DFT results

| crystal | symmetry | theory | result |
|---|---|---|---|
| Sr4Ca3Sn3N2 | Cmmm | DFT (r2SCAN) | wavelength of the reflectance dip 400 nm; reflectance R(λ_dip) 36 % |
| C20H22N2O10S2Zn | C2/m | r2SCAN+rVV10 | splitting of the top two valence bands 0.45 eV |
| C16H10Fe4O12S4 | P-1 | r2SCAN+rVV10 | electron DOS effective mass 12 m0; conduction band effective density of states N_c at 300 K 9.9e+20 cm⁻³; energy difference between the first and second conduction bands 0.22 eV; hole DOS mass m_dh 15 m0; 300 K effective density of valence-band states N_V 1.5e+21 cm⁻³; splitting of the top two valence bands 0.19 eV |
| Ti3Bi | Cmcm | DFT (r2SCAN) | density of states at the Fermi energy 0.89 per eV per atom |
| La2Co2Al | C2/c | DFT (r2SCAN) | elastic stiffness constant C44 20.6 GPa; elastic stiffness constant C55 14.4 GPa; elastic stiffness constant C66 25.4 GPa; elastic stiffness constant C15 -3.5 GPa; elastic stiffness constant C25 -4.7 GPa; elastic stiffness constant C35 -12.9 GPa |
| CaZr2Ir2 | I4/mmm | DFT (r2SCAN) | bare Drude plasma energy 3.84 eV; smallest eigenvalue of the unscreened plasma frequency tensor 3.31 eV; lowest volume plasmon energy E_p 13.20 eV; solar absorptance α_s (opaque) 52 %; T_lum (film thickness 10 nm) 33 %; bandwidth of hyperbolic dispersion 0.00 eV |
| Sr2HfZrAs4 | P2/m | DFT (r2SCAN) | CIE L* 70; CIELAB a* 1; CIELAB b* 18; CIELAB chroma C* 18 |
| PrFe(CN)6·4H2O | Cmcm | r2SCAN+rVV10 | ΔE to next VB (same spin) 0.01 eV |
| C18H30O24Zn3 | C2 | r2SCAN+rVV10 | calculated minimum direct band gap 3.66 eV |
| Sc2HfPt3Ge3 | Amm2 | DFT (r2SCAN) | E_form -1.04 eV per atom |
| TiRh5Al4 | P4/mmm | DFT (r2SCAN) | bulk modulus K 213 GPa |
| ZrVB4 | P6/mmm | DFT (r2SCAN) | ε′(633 nm) -3.2; imaginary part of the dielectric function at 633 nm 15 |